{"compound": "clean Si₀.₅Ge₀.₅(100)-p(2×2) with buckled dimers", "system": "surface Ge atom (bonded to Si and 2 Ge, and to O of the adsorbate; 0.6 Å below the adsorbate-free surface's top heavy atom) beside intact adsorbed O2, coverage 0.82 per nm²", "method": "r2SCAN ΔSCF on r2SCAN+rVV10 geometries", "remark": "one random arrangement of the alloy; a 3p hole stands in for the 3d one; at best metastable, as a reacted form is lower", "EB(Ge 3d5/2) (adsorbate-free surface E_vac = 0, calibrated to one experimental line) [eV]": 34.30, "ΔEB(Ge 3d5/2) relative to the substrate line [eV]": 0.38, "Ge 3d5/2 core-level shift excluding final-state screening, relative to the same line of the substrate [eV]": 0.26, "final-state contribution to the Ge 3d5/2 core-level shift relative to the substrate peak [eV]": 0.12}
{"compound": "bare Ge(100), with buckled dimers (p(2×2))", "system": "surface Ge atom (bonded to 3 Ge, and to O of the adsorbate; 0.7 Å below the adsorbate-free surface's top heavy atom) beside intact adsorbed EtCOOH, coverage 0.78 per nm²", "method": "HSE06 ΔSCF on r2SCAN+rVV10 geometries", "remark": "a 3p hole stands in for the 3d one", "EB(Ge 3d5/2) (adsorbate-free surface E_vac = 0, calibrated to one experimental line) [eV]": 34.41, "ΔEB(Ge 3d5/2) relative to the substrate line [eV]": 0.59}